compound, space group, case, method, result
MgTiAuAg, F-43m, -, HSE, density of states within about 0.2 eV of the Fermi energy 0.457 states/eV per atom; average band velocity magnitude at EF 4.734 10⁵ m/s
BaAuGa2, -, "thin film exposing the (001) face, film thickness ~14 Å, plane indexed on the ordered lattice, Cd replacing the outermost Ga atoms", r²SCAN, density of states within about 0.2 eV of the Fermi energy 0.581 states/eV per atom